First-principles data

Task: estimate the HSE06 result for rhombohedral C1 Ga1 W2 (space group R3m).
Answer: lowest optical phonon at the zone centre (negative if imaginary) 109.5 cm⁻¹

Task: estimate the Stillinger-Weber (force field) result for tetragonal Hg1 Se4 Zn3 (space group P-4m2).
Answer: volume 24.0 Å³/atom

Q: What does PET-OMAD-S (machine-learned potential) give for rhombohedral Cd1 Ga1 Sb1 Te1 (space group R3m)?
A: The lowest optical phonon at the zone centre (negative if imaginary) is 35.99 cm⁻¹.

Q: What does r²SCAN give for Rb2LiAuH6 (space group I4/mmm) (-1% uniaxial strain along [100])?
A: The energy relative to the unstrained cell is 0.214 meV/atom and the uniaxial stress, positive in tension is -0.311 GPa.

Task: estimate the r²SCAN result for Ti3Cu5 (space group P4/mmm).
Answer: lattice constant a 3.115 Å, lattice constant c 11.13 Å, density 7.089 g/cm³ and mean distance to the nearest neighbour 2.581 Å

Q: What does r²SCAN give for rhombohedral Al1 Cd1 P1 S1 (space group R3m)?
A: The bulk modulus is 75 GPa.

Q: What does r²SCAN give for orthorhombic B1 Si1 Ti3 (space group Cmcm)?
A: The elastic Debye temperature is 557.5 K.

Task: estimate the PET-OMat-S (machine-learned potential) result for orthorhombic C1 Ti1 (space group Cmmm).
Answer: formation energy -0.08 eV/atom
When C1 Ti1 (B1, Fm-3m) is measured, the formation enthalpy is -43.9 kcal/mol, or -0.952 eV/atom (298 K).

Task: estimate the r²SCAN+D3(BJ) result for monoclinic C6H6N2O4Se (space group Cc).
Answer: volume 10.5 Å³/atom

Task: estimate the r²SCAN result for tetragonal O6 Ru1 Sc1 Sr2 (space group P4/mmm) (P4/mmm order with 33% unlike pairs).
Answer: volume 12.8 Å³/atom

Q: What does PBEsol give for Sc5Ir4Pd (space group P4/mmm)?
A: The density of states within about 0.2 eV of the Fermi level is 0.318 states/eV per atom.

Q: What does r²SCAN+rVV10 give for monoclinic Mn2 Nb1 S6 (space group C2/m)?
A: The lowest optical phonon at the zone centre (negative if imaginary) is 59.39 cm⁻¹.

Task: estimate the r²SCAN result for 2H-LiTaS2 (-1.5% uniaxial strain along [1-100]).
Answer: hole mass (harmonic mean over directions) 0.572 m_e, energy relative to the unstrained cell 2.309 meV/atom and uniaxial stress, positive in tension -3.154 GPa

Task: estimate the r²SCAN result for K2Sn4SeS7 (space group P1) (+3% biaxial strain in the (010) plane, other dimensions held).
Answer: energy relative to the unstrained cell 6.233 meV/atom and mean in-plane stress, positive in tension 1.074 GPa

Task: estimate the MACE-MPA-0+D3(BJ) (machine-learned potential) result for rhombohedral B2 O6 Tl1 Y1 (space group R-3).
Answer: bulk modulus 129 GPa

Task: estimate the r²SCAN result for orthorhombic Ge2 Ir1 La1 Mg1 (space group F222) (I-4m2 order).
Answer: volume 19.7 Å³/atom

Q: What does SevenNet-l3i5 (machine-learned potential) give for tetragonal Ag2 Al3 Cu1 (space group P4/mmm) (remark: doubtful: it relaxed to a cell whose proportions differ from the given one's by over 8%)?
A: The lowest optical phonon at the zone centre (negative if imaginary) is 21.24 cm⁻¹.

Q: What does OFR2 give for RuNi3Cu4 (space group Cmm2)?
A: The calculated band gap is 0.00 eV.

Task: estimate the BEEF-vdW result for tetragonal Al4 Pb1 Pt1 (space group P4/mmm).
Answer: formation energy -0.19 eV/atom

Q: What does r²SCAN give for CoSnF6 (space group R-3)?
A: The elastic constant C44 is 46.24 GPa, the largest spin moment on one atom is 2.776 μB, the Poisson's ratio (Hill average) is 0.144, the longitudinal speed of sound in a polycrystal is 3.775 km/s, the transverse speed of sound in a polycrystal is 2.434 km/s and the elastic Debye temperature is 336.8 K.

Q: What does PBEsol give for orthorhombic Ba1 Ga2 Pb1 Zn1 (space group Imm2)?
A: The bulk modulus is 48 GPa.

Task: estimate the r²SCAN result for Lu2Cu2S5 (space group P42/m).
Answer: formation energy -1.23 eV/atom

Task: estimate the LDA result for cubic Ir1 Re3 (space group Pm-3m) (+1% biaxial strain in the (001) plane).
Answer: density of states within about 0.2 eV of the Fermi level 0.736 states/eV per atom and mean Fermi velocity 5.551 10⁵ m/s

Q: What does r²SCAN-L give for TiFe2Ga (space group Fm-3m)?
A: The net magnetic moment is 0.22 μB/atom.